First-principles data

Compound & Symmetry & Case & Theory & Remark & Result \\
\hline
trigonal ordered RbAl0.75In0.25BiH & No. 156 & - & GGA-PBEsol & - & average electron effective mass 0.04 m_0 \\
orthorhombic TaV5W6(001) surface & No. 71 & d_slab = 19.6 Å & HSE & - & theoretical bandgap energy 0.00 eV \\
In4Sn4BiSb3 & P-43m & - & PET-OMat-S (machine-learned potential) & - & atomic volume 34.1 Å^3/atom \\
VCrRuGa & F-43m & (110) surface, 4.2 Å film & SCAN+rVV10 & doubtful & E_vac − E_F 4.86 eV \\
tetragonal Zr3Fe2Rh(110) surface & No. 123 & d_slab = 9.0 Å & GGA-PBEsol & - & surface energy 1.97 J/m2 \\
tetragonal V3Au2(110) surface & No. 139 & d_slab = 8.6 Å & HISS & doubtful: it includes the strain energy of another functional's geometry & surface energy 1.83 J/m2 \\
orthorhombic K2Ni3Se4(010) surface & No. 70 & d_slab = 10.4 Å & vdW-DF2 & - & E_vac − E_F 4.42 eV \\
theta-Al2Cu & - & point defect Ti_Cu, with 12.5% titanium & r²SCAN & - & unit cell dimension a 6.063 Å; unit cell dimension c 4.854 Å; avg. dopant–NN distance (10 neighbors) 2.625 Å; change in cell volume per atom 3.264 % \\
Er2O2Se & P-3m1 & (11-20) surface, 3.7 Å film & GGA-PBEsol & - & largest on-site spin moment 2.771 μ_B \\
tetragonal RhCo2Ni & No. 99 & - & GGA-PBEsol & - & DOS within ~0.2 eV of E_F 1.291 states/eV per atom; Fermi velocity averaged over the Fermi surface 2.858 10⁵ m/s; spin polarization near E_F -30.94 %; G_VRH 121.9 GPa; VRH Young's modulus 313.0 GPa; stiffness matrix element C11 430.3 GPa \\
BaAg2Sn2 & I4/mmm & (100) surface, 9.6 Å film & r2SCAN+SOC & - & E_vac − E_F 3.73 eV \\
rhombohedral ScHfN2 & No. 166 & - & HSE & doubtful: it includes the strain energy of another functional's geometry & heat of formation -2.00 eV/atom \\
TaAs2 & C2/m & (010) surface, 6.7 Å film & PET-MAD-S 1.6 (machine-learned potential) & - & surface energy 1.76 J/m2 \\
orthorhombic Pr2Ni2ON3 & No. 69 & - & HSE & - & largest on-site spin moment 1.796 μ_B \\
4H-GeC & - & point defect V_Ge^0 (site 1 of 2), 32-site supercell, μ_Ge at the Ge-rich limit & GGA-PBEsol & - & E_f 6.42 eV \\
tetragonal Nb5S4(101) surface & No. 87 & d_slab = 12.5 Å & GGA-PBEsol & - & DOS within ~0.2 eV of E_F 0.595 states/eV per atom \\
monoclinic Bi2S3O12 & No. 15 & point defect Ge_Bi, 1-in-4 replacement & r²SCAN & doubtful: differences from other cells or methods may come from unequal k-meshes, smearings or other settings & largest on-site spin moment 0.218 μ_B \\
hexagonal Sc3NiAl3Si2(10-10) surface & No. 189 & d_slab = 5.7 Å & PET-OMat-S (machine-learned potential) & - & surface energy 1.40 J/m2 \\
InGeGaTe3 & P3m1 & neutral Te vacancy (next to 3 Ga and 3 Ge), 24-atom cell & GGA-PBEsol & - & mean outward relaxation of the nearest neighbours around the defect -0.021 Å; maximum host-atom displacement Δr_max 0.184 Å \\
orthorhombic ordered Si0.5Ge0.5(100) surface & No. 69 & 13.7 Å film with H-terminated surfaces & GGA-PBEsol & - & E_vac − E_VBM 4.37 eV \\
tetragonal ordered MgHf0.5Zr0.5Rh2 & No. 123 & point defect Ta_Hf, 1-in-4 replacement & r²SCAN & - & unit cell dimension a 4.478 Å; unit cell dimension c 6.343 Å; avg. dopant–NN distance (8 neighbors) 2.691 Å; change in cell volume per atom -0.495 % \\
triclinic NbReS4 & No. 2 & - & r2SCAN+D3(BJ) & - & DOS within ~0.4 eV of E_F 0.310 states/eV per atom \\
hexagonal Zr3TiWSi3 & No. 188 & point defect Ti_W^0, simulation box of 32 atoms & GGA-PBEsol & - & DOS within ~0.4 eV of E_F 0.590 states/eV per atom \\
tetragonal Ag3CuAl3 & No. 107 & - & GGA-PBEsol & - & wavenumber of the lowest-lying optical phonon at the Brillouin zone centre (negative if imaginary) 55.81 1/cm \\
Ir2In3 & - & (0001) surface slab, ≈11 Å thick, In → Cd substitution at the outermost In sites & HISS & - & E_vac − E_F 3.68 eV \\
monoclinic Sr3Au9Ag2 & No. 12 & point defect Ga_Au (8-fold site), 1-in-18 replacement & r2SCAN+rVV10 & - & DOS within ~0.4 eV of E_F 0.301 states/eV per atom \\
YNb2Ru3 & P4/mmm & neutral Nb interstitial, 24-atom cell & HSE & - & DOS within ~0.4 eV of E_F 0.477 states/eV per atom \\
orthorhombic CrGaSe3 & No. 36 & - & DFT-LDA & doubtful: it includes the strain energy of another functional's geometry & heat of formation -0.50 eV/atom \\
ScAs & P63/mmc & neutral Sc vacancy, 32-atom cell & GGA-PBEsol & - & DOS within ~0.4 eV of E_F 0.303 states/eV per atom \\
Ti2Ta2C3 & C2/m & (001) surface, 15.5 Å film & r²SCAN & - & ⟨d_NN⟩ 2.109 Å; z_max − z_min of the slab's atomic positions 13.98 Å; minimum atomic pair distance r_min 2.048 Å \\
monoclinic NiCu2Sn4(001) surface & No. 12 & d_slab = 5.1 Å & GGA-PBEsol & - & surface energy 0.72 J/m2 \\
Ga2Al2NP3 & P3m1 & (11-20) surface, 9.2 Å film & GGA-PBEsol & - & CBM depth below vacuum 3.86 eV \\